According to r²SCAN+rVV10, a single Ti adatom on Au(111) under 3% of biaxial tension (remark: the adatom is metastable, as it's lower once it enters or rearranges the surface; functionals disagree on its spin) has an adatom–surface-atom exchange energy of -1.133 eV. According to RPBE, an isolated Ni adatom on Fe(100) has an adatom–surface-atom exchange energy of 0.153 eV. According to DFT-PBEsol, an isolated Sn adatom on Pd(100) has an adatom–surface-atom exchange energy of 0.130 eV. At the DFT-PBEsol level, a single Nb adatom on W(211) shows an adatom–surface-atom exchange energy of 0.226 eV. At the r²SCAN+rVV10 level, an isolated Ir adatom on Nb(100) shows an adatom–surface-atom exchange energy of 0.573 eV. According to r²SCAN+rVV10, an isolated Si adatom on Ta(100) has an adatom–surface-atom exchange energy of 1.994 eV.